Within r²SCAN, Ca23HgSb8(BO3)8 [P3] is found to have a holes' distance to the next band at their edge of 0.00 eV, a holes' least distance to the next band, among the states near their edge of 0.00 eV and a distance from the holes' edge to the other spin's of 0.00 eV.
Si<sub>3</sub>C<sub>2</sub>N<sub>6</sub> [R-3c] was studied in a calculation of effective masses (r2SCAN on HSE06's structure, without spin-orbit coupling), where its holes' distance to the next band at their edge equals 1.40 eV.
Cd<sub>3</sub>B<sub>4</sub>O<sub>9</sub> [Cmm2] was studied in a calculation of effective masses (r2SCAN on HSE06's structure, without spin-orbit coupling), where its holes' distance to the next band at their edge equals 0.07 eV.
AlLi<sub>2</sub>BS<sub>4</sub> [I-4] was studied in a calculation of effective masses (r2SCAN on HSE06's structure, without spin-orbit coupling), where its holes' distance to the next band at their edge equals 0.32 eV.